Computed values

LAK on r²SCAN geometries run on amorphous InGaZnO4 of low density (4.75 g/cm³), O atom (bonded to 2 In and 1 Zn; 3.91 Å from the defect) at an O vacancy (charge +2; the missing O was bonded to 2 In and 1 Ga; nearest metals In at 2.1 Å, In at 2.3 Å, Ga at 2.7 Å, Ga at 3.3 Å and Ga at 3.9 Å) (remark: such values missed their lab check; a learned potential made the glass) finished: oxygen-17 quadrupolar coupling C_Q = 3.85 MHz
HSE06 on r²SCAN geometries run on amorphous indium gallium zinc oxide with an atomic ratio of In:Ga:Zn = 4:1:1, O atom (neighbours Ga at 1.86 Å (which has 4 O), Zn at 2.12 Å (4 O), In at 2.16 Å (5 O), Zn at 2.18 Å (4 O); 2.54 Å from the defect) at an O vacancy (charge +2; the missing O was bonded to 1 In, 1 Ga and 2 Zn; nearest metals In at 2.3 Å, Zn at 2.4 Å, Zn at 2.5 Å, Ga at 3.1 Å and Zn at 3.2 Å) (remark: such values missed their lab check; a learned potential made the glass; includes a lasting rearrangement of the glass; the sign means little, as η is near 1) finished: oxygen-17 quadrupolar coupling C_Q = 2.91 MHz, asymmetry parameter of the nuclear quadrupole interaction = 0.90